Computed values

RhFeSrP2 (#119) by MACE-MPA-0 (machine-learned potential) -> K_0 83 GPa
ordered AlP0.5As0.5 (#26), +1% [100] uniaxial strain by r2SCAN -> distance from P to its farthest first-shell neighbor 2.390 angstrom, average Poisson strain -0.243 %
CuPdMg4 (#97) by r2SCAN (remark: doubtful) -> density of states N(E) averaged over approximately E_F ± 0.2 eV 0.428 states/eV per atom
ordered Ga0.5Al0.5N (#160) by PBEsol -> CBM effective mass 0.23 mₑ